Computed values

Calculations on LiSnVF6 (space group P312) with PBE+U yield a cell volume per atom of 14.2 Å³ per atom.